Computed values

gaseous Si(GeH3)F3, name: trifluoro(germyl)silane by CCSD(T)//ωB97X-D3(BJ) -> vertical ionization energy 11.71 eV
gaseous H2SO4, name: sulfuric acid by CCSD(T)//ωB97X-D3(BJ) -> vertical ionization energy 12.48 eV, adiabatic ionization energy 11.48 eV
gaseous RuCp(dmpd), name: (cyclopentadienyl)(2,4-dimethylpentadienyl)ruthenium by B2GP-PLYP-D3(BJ)//ωB97X-D3(BJ) (remark: not checked against measurements) -> vertical ionization energy 7.23 eV, adiabatic ionization energy 6.77 eV
gaseous IF5, name: iodine pentafluoride by PBE0-D3(BJ)//ωB97X-D3(BJ) (remark: not checked against measurements) -> vertical ionization energy 12.94 eV, adiabatic ionization energy 12.50 eV, vertical electron affinity 0.61 eV, adiabatic electron affinity 2.61 eV, anion vertical detachment energy 4.42 eV
gaseous TaF4(OtBu), name: (tert-butoxo)tetrafluorotantalum by B2GP-PLYP-D3(BJ)//ωB97X-D3(BJ) (remark: not checked against measurements; an electronic state is unsure) -> vertical ionization energy 11.73 eV
gaseous Co(CO)(NO)(NCMe), name: (acetonitrile)(carbonyl)(nitrosyl)cobalt by r2SCAN-D4//ωB97X-D3(BJ) (remark: not checked against measurements) -> vertical ionization energy 6.78 eV, adiabatic ionization energy 6.75 eV
gaseous SnMeCl2, name: dichloro(methyl)tin by B2GP-PLYP-D3(BJ)//ωB97X-D3(BJ) (remark: not checked against measurements) -> vertical ionization energy 8.71 eV, adiabatic ionization energy 7.78 eV, vertical electron affinity 2.43 eV, adiabatic electron affinity 3.14 eV, anion vertical detachment energy 3.55 eV
gaseous ScCl2(NCO), name: dichloro(isocyanato)scandium by B2GP-PLYP-D3(BJ)//ωB97X-D3(BJ) (remark: not checked against measurements) -> vertical ionization energy 11.24 eV, adiabatic ionization energy 10.76 eV, vertical electron affinity 1.53 eV, adiabatic electron affinity 1.81 eV, anion vertical detachment energy 2.14 eV
gaseous GeH2F, name: fluorogermyl radical by r2SCAN-D4//ωB97X-D3(BJ) (remark: not checked against measurements) -> vertical ionization energy 9.41 eV, adiabatic ionization energy 8.39 eV, vertical electron affinity 1.26 eV, adiabatic electron affinity 1.96 eV, anion vertical detachment energy 2.45 eV
gaseous CuEt, name: ethylcopper by CCSD(T)//ωB97X-D3(BJ) (remark: not checked against measurements) -> vertical ionization energy 8.40 eV, adiabatic ionization energy 8.14 eV, vertical electron affinity 0.33 eV, adiabatic electron affinity 0.37 eV, anion vertical detachment energy 0.40 eV
gaseous TiCl3(SMe), name: trichloro(methanethiolato)titanium by B2GP-PLYP-D3(BJ)//ωB97X-D3(BJ) (remark: not checked against measurements) -> vertical ionization energy 9.71 eV, adiabatic ionization energy 9.22 eV, vertical electron affinity 1.85 eV, adiabatic electron affinity 2.35 eV, anion vertical detachment energy 2.63 eV
gaseous CoF(CO)2, name: dicarbonylfluorocobalt by ωB97M-V//ωB97X-D3(BJ) (remark: not checked against measurements) -> vertical ionization energy 9.03 eV, adiabatic ionization energy 8.29 eV
gaseous Al(SiH3)Cl2, name: dichloro(silyl)aluminium by ωB97M-V//ωB97X-D3(BJ) (remark: not checked against measurements) -> vertical ionization energy 10.45 eV, adiabatic ionization energy 9.53 eV, vertical electron affinity 0.19 eV, adiabatic electron affinity 1.12 eV, anion vertical detachment energy 2.06 eV
gaseous Rh(MeCp)(C4H6), name: (butadiene)(methylcyclopentadienyl)rhodium by PBE0-D3(BJ)//ωB97X-D3(BJ) (remark: not checked against measurements) -> vertical ionization energy 7.08 eV, adiabatic ionization energy 6.60 eV
gaseous AsH3, name: arsine by r2SCAN-D4//ωB97X-D3(BJ) (remark: this method's mean absolute error is over its lab check's limit) -> vertical ionization energy 10.43 eV
gaseous GeH3(NCO), name: (isocyanato)germane by B2GP-PLYP-D3(BJ)//ωB97X-D3(BJ) (remark: not checked against measurements) -> vertical ionization energy 10.90 eV, adiabatic ionization energy 10.50 eV, adiabatic electron affinity -0.07 eV, anion vertical detachment energy 2.14 eV
gaseous Ta(NtBu)(NMe2), name: (tert-butylimido)(dimethylamido)tantalum by PBE0-D3(BJ)//ωB97X-D3(BJ) (remark: not checked against measurements) -> vertical ionization energy 5.96 eV, adiabatic ionization energy 5.87 eV, vertical electron affinity 0.40 eV, adiabatic electron affinity 0.58 eV, anion vertical detachment energy 1.05 eV
gaseous BH2(CF3), name: (trifluoromethyl)borane by PBE0-D3(BJ)//ωB97X-D3(BJ) -> vertical ionization energy 12.70 eV, adiabatic ionization energy 11.39 eV
gaseous IrCp(CO)(PH3), name: carbonyl(cyclopentadienyl)(phosphine)iridium by PBE0-D3(BJ)//ωB97X-D3(BJ) (remark: not checked against measurements) -> vertical ionization energy 6.91 eV, adiabatic ionization energy 6.66 eV
gaseous GaMe(NEt2), name: (diethylamido)(methyl)gallium by B2GP-PLYP-D3(BJ)//ωB97X-D3(BJ) (remark: not checked against measurements) -> vertical ionization energy 6.99 eV, adiabatic ionization energy 5.63 eV, vertical electron affinity 0.66 eV, adiabatic electron affinity 1.23 eV, anion vertical detachment energy 1.55 eV
gaseous Hf(NH2)(NMe2)3, name: amidotris(dimethylamido)hafnium by B2GP-PLYP-D3(BJ)//ωB97X-D3(BJ) (remark: not checked against measurements) -> vertical ionization energy 7.60 eV, adiabatic ionization energy 6.95 eV
gaseous SeCl3, name: selenium trichloride by r2SCAN-D4//ωB97X-D3(BJ) (remark: not checked against measurements) -> vertical ionization energy 9.37 eV, adiabatic ionization energy 8.25 eV, vertical electron affinity 2.76 eV, anion vertical detachment energy 3.89 eV
gaseous AlMeCl, name: chloro(methyl)aluminium by B2GP-PLYP-D3(BJ)//ωB97X-D3(BJ) (remark: not checked against measurements) -> vertical ionization energy 7.81 eV, vertical electron affinity 1.06 eV, adiabatic electron affinity 1.44 eV, anion vertical detachment energy 1.79 eV
gaseous AuMe(CNMe), name: methyl(methyl isocyanide)gold by ωB97M-V//ωB97X-D3(BJ) (remark: not checked against measurements) -> vertical ionization energy 8.41 eV, adiabatic ionization energy 8.19 eV, adiabatic electron affinity 0.05 eV, anion vertical detachment energy 1.06 eV
gaseous W(tBu)Cl5, name: (tert-butyl)pentachlorotungsten by ωB97M-V//ωB97X-D3(BJ) (remark: not checked against measurements) -> vertical ionization energy 9.50 eV, adiabatic ionization energy (the cation is rearranged) 6.59 eV, vertical electron affinity 3.60 eV
gaseous ZrCl3(OSiMe3), name: trichloro(trimethylsiloxo)zirconium by r2SCAN-D4//ωB97X-D3(BJ) (remark: not checked against measurements) -> vertical ionization energy 9.90 eV, adiabatic ionization energy 9.33 eV, vertical electron affinity 0.30 eV, adiabatic electron affinity 1.02 eV, anion vertical detachment energy 1.91 eV
gaseous Mo(allyl)(CO), name: (allyl)(carbonyl)molybdenum by CCSD(T)//ωB97X-D3(BJ) (remark: not checked against measurements; a ground state's spin is unsure) -> vertical ionization energy 6.85 eV, vertical electron affinity 0.94 eV, adiabatic electron affinity 1.02 eV, anion vertical detachment energy 0.99 eV
gaseous GaMe(SH), name: methyl(sulfanyl)gallium by B2GP-PLYP-D3(BJ)//ωB97X-D3(BJ) (remark: not checked against measurements) -> vertical ionization energy 7.59 eV, adiabatic ionization energy 6.57 eV, vertical electron affinity 1.12 eV, adiabatic electron affinity 1.62 eV, anion vertical detachment energy 1.96 eV
gaseous MgH(NEtMe), name: (ethylmethylamido)hydridomagnesium by PBE0-D3(BJ)//ωB97X-D3(BJ) (remark: not checked against measurements) -> vertical ionization energy 7.30 eV, adiabatic ionization energy 7.04 eV, adiabatic electron affinity 0.30 eV, anion vertical detachment energy 0.96 eV
gaseous WOF4, name: tetrafluorooxotungsten by CCSD(T)//ωB97X-D3(BJ) (remark: not checked against measurements) -> vertical ionization energy 14.36 eV, adiabatic ionization energy 13.08 eV, vertical electron affinity 1.87 eV, adiabatic electron affinity 2.42 eV, anion vertical detachment energy 2.99 eV
gaseous Bi(NH2), name: amidobismuth by ωB97M-V//ωB97X-D3(BJ) (remark: not checked against measurements) -> vertical ionization energy 7.48 eV, adiabatic ionization energy 7.32 eV, vertical electron affinity 0.90 eV, adiabatic electron affinity 1.01 eV, anion vertical detachment energy 1.03 eV
gaseous Ru(CO)3(CNMe), name: tricarbonyl(methyl isocyanide)ruthenium by ωB97M-V//ωB97X-D3(BJ) (remark: not checked against measurements) -> vertical ionization energy 7.37 eV, vertical electron affinity 0.68 eV, adiabatic electron affinity 1.10 eV, anion vertical detachment energy 1.95 eV